First-principles data

gaseous In(SH), name: (sulfanyl)indium by binary-encounter-Bethe (BEB) theory on G0W0 levels//ωB97X-D3(BJ) (remark: this method missed its lab check) → maximum total EI cross section 9.41 Å²
gaseous AsH2(NiPr2), name: (diisopropylamino)arsine by ωB97M-V//ωB97X-D3(BJ) → contribution of nitrogen 2p atomic orbitals to the molecular orbital that loses an electron on vertical ionization 70 %, contribution of carbon 2p atomic orbitals to the molecular orbital that loses an electron on vertical ionization 15 %, contribution of hydrogen 1s atomic orbitals to the molecular orbital that loses an electron on vertical ionization 9 %, r.m.s. radius of the orbital that loses an electron on vertical ionisation 1.7 Å